Crystal & Space group & Case & Method & Remark & Formation enthalpy [eV] \\
\hline
tantalum tungsten chromium nitride TaW$_{2}$CrN$_{4}$ & P1, #1 & $\mathrm{V_{W}}^{0}$ defect (site 1 of 2), 32-atom supercell, referenced to the pure elements & AM05 & doubtful: it includes the strain energy of another functional's geometry & 0.23 \\
zirconium gold carbide Zr$_{2}$AuC & P6$_{3}$/mmc, #194 & $\mathrm{V_{Zr}}^{0}$ defect, 32-atom supercell, referenced to the pure elements & PBEsol & - & 4.56 \\
chromium cobalt arsenide CrCo$_{5}$As & P4/mmm, #123 & $\mathrm{As_{Co}}^{0}$ defect (12-fold site), 28-atom supercell, referenced to the pure elements & PBEsol & - & 0.13 \\
In$_{3}$Al$_{3}$As$_{4}$Sb$_{2}$ & Cm, #8 & $\mathrm{V_{As}}^{0}$ defect (site 4 of 4), 36-atom supercell, referenced to the pure elements & MACE-MPA-0 (machine-learned potential) & - & 2.12 \\
Nb-Mo compound NbMo$_{7}$ & R$\bar{3}$m, #166 & $\mathrm{V_{Nb}}^{0}$ defect, Mo-rich limit, 32-atom supercell & HSE06 & doubtful: it includes the strain energy of another functional's geometry & 3.93 \\
Pd5AuCu2 & I4/mmm & neutral C interstitial, 32-atom cell, from the pure elements & PBEsol & - & 1.16 \\
SnSi3Ge4 & Pm & neutral Si vacancy (site 1 of 6), 32-atom cell, from the pure elements & MACE-MPA-0 (machine-learned potential) & - & 1.64 \\
niobium chromium silicide Nb$_{2}$Cr$_{3}$Si & P6$_{3}$/mmc, #194 & $\mathrm{V_{Nb}}^{0}$ defect, 36-atom supercell, referenced to the pure elements & PET-OMat-S (machine-learned potential) & - & 4.00 \\
indium aluminum antimonide In$_{2}$Al$_{3}$Sb$_{5}$ & I$\bar{4}$m2, #119 & $\mathrm{Al_{Sb}}^{0}$ defect (site 1 of 3), 30-atom supercell, referenced to the pure elements & vdW-DF-C09 & doubtful: it includes the strain energy of another functional's geometry & 2.43 \\
Fe-Co compound Fe$_{11}$Co$_{5}$ & P4/mmm, #123 & $\mathrm{V_{Co}}^{0}$ defect (site 1 of 3), Fe-rich limit, 32-atom supercell & r2SCAN & - & 1.96 \\
silver rhodium selenide AgRh$_{5}$Se$_{8}$ & I$\bar{4}$m2, #119 & $\mathrm{V_{Rh}}^{0}$ defect (4-fold site), 28-atom supercell, referenced to the pure elements & r2SCAN+SOC & - & 0.55 \\
TiNi9Sb2 & P4/mmm & neutral Ni vacancy (site 3 of 4), 48-atom cell, from the pure elements & PET-OMat-S (machine-learned potential) & - & 0.52 \\